With RPBE, we obtain for the a fault with a vector of about [0.43 -0.36 0.5], which began as the Al-rich antiphase boundary on (2 1 0) with displacement vector 1/2[1 -1 1] in CsCl-type IrAl (remark: not checked against measurements; it slid to another displacement vector as it relaxed) an antiphase domain boundary energy at the elemental aluminum chemical potential of 0.581 J/m^2.
With r²SCAN, we obtain for rhenium incorporated on the zirconium sublattice (Re(Zr)) in baddeleyite (ZrO2) (remark: the spin is unsure) a Re site-projected magnetic moment inside the PAW augmentation sphere, defect charge +1 of 1.61 μ_B, a Re site-projected magnetic moment inside the PAW augmentation sphere, defect charge 0 of 2.48 μ_B and a Re site-projected magnetic moment inside the PAW augmentation sphere, defect charge -1 of 1.76 μ_B.
With ωB97M-V//ωB97X-D3(BJ), we obtain for the gas-phase reaction RuF(CO)4⁻ → Ru(CO)4⁻ + F (remark: not checked against measurements; far from the other functionals) a dissociation energy at 0 K of 4.38 eV.
Calculations on the gas-phase reaction Al(CF3)Cl2 → AlCl2 + CF3 with a collision-limit estimate on PBE0-D3(BJ) (remark: not checked against measurements) yield an upper-bound log10 k(p→∞) at 200 °C, with k in s⁻¹ of -14.1, an upper-bound log10 k(p→∞) at 300 °C, with k in s⁻¹ of -8.4 and an upper-bound log10 k(p→∞) at 400 °C, with k in s⁻¹ of -4.5.
With B2GP-PLYP-D3(BJ)//ωB97X-D3(BJ), we obtain for gaseous ZrMe3 (name: trimethylzirconium) (remark: not checked against measurements) a vertical IE of 6.50 eV, an AIE of 6.28 eV, a vertical electron affinity of 0.41 eV, an EA (adiabatic) of 0.54 eV and a first VDE of the corresponding monoanion of 0.54 eV.
With r2SCAN-D4//ωB97X-D3(BJ), we obtain for the gas-phase dissociation SiCl3(NHMe) → SiCl2(NHMe) + Cl (remark: not checked against measurements) a bond dissociation energy at 0 K of 4.61 eV.
With ωB97M-V//ωB97X-D3(BJ), we obtain for the reaction IrF(CO)2⁺(g) → Ir(CO)2⁺(g) + F(g) (remark: not checked against measurements; a ground state's spin is unsure) a dissociation energy at 0 K of 3.60 eV.
With LAK on r2SCAN geometries, we obtain for a Ga atom (bonded to 4 O; 3.58 Å from the defect) at an O vacancy (charge 0; the missing O was bonded to 3 In and 1 Ga; nearest metals In at 1.7 Å, In at 2.0 Å, Ga at 2.2 Å, In at 2.7 Å and Ga at 3.3 Å) in amorphous In-Ga oxide (In:Ga = 2:1) (remark: such values missed their lab check; a learned potential made the glass; includes a lasting rearrangement of the glass) a ⁷¹Ga quadrupole coupling C_Q (eQV_zz/h) of 23.0 MHz.